DFT results

## LiGaSeS [I2₁2₁2₁, No. 24], ε_biax = -1.5% in the (001) plane
r2SCAN results
remark: doubtful: two programs disagree under PBEsol
shortest S nearest-neighbour distance: 2.294 angstrom

## RhPd₅ intermetallic [P4/mmm, No. 123]
PBEsol results
volume per atom: 14.4 Å³/atom

## B₄PAsSb₂ [Pmm2, No. 25]
PET-OMat-S (machine-learned potential) results
Θ_D (elastic): 560.8 K

## Rb₂LiAgThO₄ [Cm, No. 8]
PBEsol0+SOC results
remark: without LO-TO splitting
highest Γ-point phonon frequency: 632 cm^-1

## Rh₄Co intermetallic [I4/m, No. 87]
v2-sregTM results
net magnetic moment μ: 0.48 μ_B/atom

## AgIO₃ [R3m, No. 160]
PBEsol results
remark: without LO-TO splitting
highest Γ-point phonon frequency: 692 cm^-1

## hexagonal delafossite ScCuO₂, [0001]–[112̄0] shear strain: +1.12%
PBEsol results
remark: doubtful: differences from other cells or methods may come from unequal k-meshes, smearings or other settings
lattice thermal conductivity at 300 K, averaged over x, y and z: 17.67 W/mK
κ_ph(300 K) perpendicular to the c axis: 15.58 W/mK
phonon thermal conductivity along the c-axis at 300 K: 21.85 W/mK
mean phonon thermal conductivity κ_ph at 300 K, excluding phonon-isotope scattering: 18.02 W/mK

## Ta₃MoAu₂ intermetallic [Amm2, No. 38]
rSCAN results
DOS within ~0.4 eV of E_F: 0.606 states/eV per atom